Simulation summary

MACE-MPA-0 (machine-learned potential) run on tetragonal Li6PbO5 [I4mm] finished: shear modulus (VRH average) = 43.08 GPa, Young's modulus E in the Hill approximation = 110.4 GPa, c11 = 139.5 GPa, c12 = 67.39 GPa, c13 = 43.02 GPa, c33 = 172.7 GPa
MACE-MPA-0 (machine-learned potential) run on rhombohedral FeNi3S8 [R-3] finished: shear modulus (VRH average) = 66.27 GPa, Young's modulus E in the Hill approximation = 166.6 GPa, c11 = 207.6 GPa, c12 = 72.39 GPa, c13 = 66.80 GPa, c33 = 200.8 GPa
MACE-MPA-0 (machine-learned potential) run on Nb3Mo3C4 [P4mm] finished: shear modulus (VRH average) = 130.6 GPa, Young's modulus E in the Hill approximation = 345.4 GPa, c11 = 508.8 GPa, c12 = 253.7 GPa, c13 = 221.0 GPa, c33 = 510.1 GPa
PET-OMat-S (machine-learned potential) run on tetragonal Pt2LaZn [P4/mmm] finished: shear modulus (VRH average) = 23.05 GPa, Young's modulus E in the Hill approximation = 64.40 GPa, c11 = 109.2 GPa, c12 = 93.51 GPa, c13 = 88.96 GPa, c33 = 207.6 GPa
DFT (PBEsol) run on rock-salt ZnO [Fm-3m] finished: shear modulus (VRH average) = 69.21 GPa, Young's modulus E in the Hill approximation = 184.8 GPa, c11 = 257.4 GPa, c12 = 151.9 GPa, c44 = 83.03 GPa; vs measured: ZnO (P63mc): shear modulus 44.2 GPa; ZnO (hexagonal, P63mc): Young's modulus 122 GPa (polycrystal, 293 K)
PET-OMat-S (machine-learned potential) run on CdCuS2 [R3m] finished: shear modulus (VRH average) = 14.55 GPa, Young's modulus E in the Hill approximation = 40.49 GPa, c11 = 82.63 GPa, c12 = 48.75 GPa, c13 = 48.77 GPa, c33 = 102.5 GPa
DFT (PBEsol) run on cubic GaP [Pa-3] finished: shear modulus (VRH average) = 55.58 GPa, Young's modulus E in the Hill approximation = 135.3 GPa, c11 = 151.0 GPa, c12 = 44.32 GPa, c44 = 57.12 GPa; vs measured: GaP (F-43m): shear modulus 56.5 GPa, Young's modulus 139 GPa (polycrystal, 298 K)
PET-OMAD-S (machine-learned potential) run on Si [Pm-3m], at 10 GPa finished: shear modulus (VRH average) = 41.68 GPa, Young's modulus E in the Hill approximation = 114.1 GPa, c11 = 339.0 GPa, c12 = 48.46 GPa, c44 = 11.56 GPa; vs measured: Si (Fd-3m) at ambient pressure: shear modulus 68.1 GPa (isotropic-solid value), Young's modulus 179 GPa (single crystal, 298 K, whisker)